First-principles data

rhombohedral NaH₃N₃C₃O₃Cl [No. 160], ε_biax = -2.25% in the (0001) plane, all other strains zero by HISS => theoretical E_gap 7.35 eV
NaCsTe [F-43m] by HSE12s => theoretical E_gap 2.33 eV